{"compound": "ordered Ga₀.₅Al₀.₅Te₀.₃₇₅Se₀.₁₂₅S₀.₅", "space_group": "P3m1, no. 156", "system": "[11-20] axis strained uniaxially by -4.5%", "method": "HSE06+D3", "calculated minimum direct band gap [eV]": 1.090, "total energy per atom referenced to zero strain [meV per atom]": 16.25, "tension-positive uniaxial stress [GPa]": -4.457}
{"compound": "L12 Fe₃Ge", "system": "[001] axis strained uniaxially by +2%", "method": "PBEsol+SOC", "calculated VBM–CBM gap [eV]": 0.00}
{"compound": "Fe₂PtCo₃Ir₂", "space_group": "Pmmm, no. 47", "method": "PBEsol+DMFT", "highest long-lived on-site d-electron moment in the paramagnetic (PM) phase [Bohr magnetons]": 1.753, "instantaneous d-shell moment (maximum over sites) [Bohr magnetons]": 2.370, "quasiparticle mass renormalization": 2.587}
{"compound": "C₅FeSe₅", "space_group": "C2/c, no. 15", "method": "r2SCAN+rVV10", "calculated VBM–CBM gap [eV]": 1.70}